Computed values

With DFT (r2SCAN), we obtain for the Ga–vacancy complex (Ga_Hf–V_O) in HfZrO₄ (Pc) (polar orthorhombic phase, Hf and Zr in alternate (001) planes, charge +1, on the O site with 2 Hf at 2.04 to 2.14 Å and 1 Zr at 2.17 Å, atom: Hf with 6 O at 2.05 to 2.17 Å, 2.3 Å from the defect) a Hf Bader charge q (ground state) of 2.61 e and a Δq_Bader(Hf) relative to the pristine bulk of -0.06 e.
Calculations on a surface Hf atom (bonded to 4 O, and to O of the adsorbate; 0.8 Å below the adsorbate-free surface's top heavy atom) beside intact adsorbed MoO2Cl2 on bare monoclinic HfO2(001) (coverage 0.95 per nm²) with r²SCAN on r²SCAN+rVV10 geometries (remark: the surface is metastable, as it has a lower form; partly dissociated, with a bond stretched by over 18%; at best metastable, as a reacted form is lower; a bond of the surface opens) yield a ground-state q_Bader(Hf) of 2.57 e and a final-state partial charge on Hf from Bader analysis, including the charge of the core hole of 2.72 e.